Calculated properties

compound; system; method; remark; E_seg vs. substitutional solute in bulk HfO₂ (E_seg < 0: segregation favored) [eV]
La substituting for Hf at the (100) twin boundary in monoclinic HfO2; substituting for Hf 1.1 Å from the boundary plane, charge -1, one solute atom per 1.10 nm²; r2SCAN meta-GGA; "not checked against measurements; no finite-size charge correction"; -0.13